An In atom (with a share of the trapped electrons; neighbours O at 2.11, 2.13 and 2.41 Å; nearest metal Zn at 2.61 Å; 4.38 Å from the defect) at interstitial H (charge -1; as a hydroxyl; nearest metals Zn at 2.5 Å, Zn at 2.5 Å, Zn at 2.7 Å, Zn at 3.2 Å and Zn at 3.6 Å) in low-density non-crystalline InGaZnO₄ (mass density 5.53 g/cm³) was studied in r2SCAN ΔSCF (remark: not checked against measurements; a learned potential made the glass; it may ionize in a larger cell; metals trap two of the electrons, and in HSE06 such forms are almost never as stable as charge +1; includes a lasting rearrangement of the glass; without the cell's charged background, about 0.2 eV higher per unit of positive charge), where its In 3d core-level binding energy shift relative to the In average in the defect-free film equals -0.78 eV.